Simulation summary

When LuInV2O8 (space group I-4m2) is calculated with DFT-r2SCAN, the lowest zone-centre optic mode frequency (negative when imaginary) is 70.03 cm-1.

We ran WC on ZnInGaS3Te (space group P1) and found that its mean atomic volume is 24.7 Å3/atom.

When CaLi2In (space group Fm-3m) is calculated with DFT-HSE06, the theoretical energy gap is 0.00 eV.

When BaPtGaSn2 (space group I4mm) is calculated with PET-OMat-S (machine-learned potential), the elastic tensor component C44 is 31.40 GPa, the polycrystalline Poisson's ratio ν (Hill average) is 0.290, the longitudinal sound velocity vl (polycrystalline) is 3.420 km s⁻¹, the aggregate shear-wave velocity VS is 1.860 km s⁻¹ and the Debye temperature from elastic constants is 208.6 K.